Calculated properties

a free-standing (100) film of 6 cation layers cut from monoclinic (P21/c) Hf0.5Zr0.5O2, Hf and Zr in alternate planes, at +3% biaxial strain, bare
functional: r²SCAN+rVV10
remark: not checked against measurements
average bond length of 2-fold coordinated surface O: 1.98 angstrom
avg. Bader charge of surface O (CN = 2): -1.21 e
average bond length of 4-fold coordinated surface O: 2.28 angstrom
avg. Bader charge of surface O (CN = 4): -1.38 e